Computed values

| Crystal | Symmetry | System | Method | Adsorption energy of whole H2 by a learned potential, which relaxed the structures [eV] |
|---|---|---|---|---|
| cubic Ba1 Ge1 Pd1 | P213, #198 | (111) slab | PET-MAD | -0.13 |
| NiZn3 | I4/mmm | (112) surface | PET-MAD | -0.32 |
| C40 tantalum digermanide | - | (11-21) slab | PET-MAD | -0.65 |
| orthorhombic iron monoboride (FeB) | Cmcm, #63 | (111) slab | PET-MAD | -0.65 |